Calculated properties

We ran DFT-r2SCAN on C replacing O in the TiN(001)/m-HfO₂(010)/TiN(001) stack with 7.5 additional O per square nanometre (distance to the outermost electrode plane 9.9 Å, interface 1, in HfO₂ (monoclinic), coordination 3 Hf, sheet density 9.4×10¹³ cm⁻²) (remark: one site in one model; not checked against measurements) and found that its defect formation energy (DFE) at the electrode's EF, w.r.t. C(graphite) and molecular O₂ is 9.31 eV.

We ran r²SCAN with semicore states on an O atom (bonded to 3 In at 2.13 to 2.18 Å) in amorphous InZnO_x (In/Zn = 2/1) (quenched structure 3, no defects) (remark: such values missed their lab check; a learned potential made the glass) and found that its C_Q (e²qQ/h) of ¹⁷O is 3.36 MHz.

We ran r²SCAN with a full core hole on an O atom (neighbours Ga at 1.80 Å (which has 4 O), Ga at 1.96 Å (5 O), Ga at 1.98 Å (5 O)) in amorphous Ga2O3 (defect-free, quenched sample 7, rearranged to a lower form, 1 eV broadening, energy scale calibrated to ZnO's measured peak) (remark: not checked against measurements; a learned potential made the glass) and found that its σ_peak (O K-edge absorption, 1st of 2 peaks) is 1.44 Mb and its X-ray absorption cross-section σ at the 2nd of 2 O K-edge peaks is 0.61 Mb.

We ran transition-state theory with Eckart tunneling on PBE0-D3(BJ)//ωB97X-D3(BJ) on the reaction GeH₄(g) + SiHCl₃(g) → GeH₃SiCl₃(g) + H₂(g) (remark: not checked against measurements) and found that its log₁₀ of the second-order rate constant (cm³ molecule⁻¹ s⁻¹) in the infinite-pressure limit at 100 °C is -47.9, its log₁₀ of the second-order rate constant (cm³ molecule⁻¹ s⁻¹) in the infinite-pressure limit at 200 °C is -40.7, its log₁₀ of the second-order rate constant (cm³ molecule⁻¹ s⁻¹) in the infinite-pressure limit at 300 °C is -35.9 and its log₁₀ of the second-order rate constant (cm³ molecule⁻¹ s⁻¹) in the infinite-pressure limit at 400 °C is -32.5.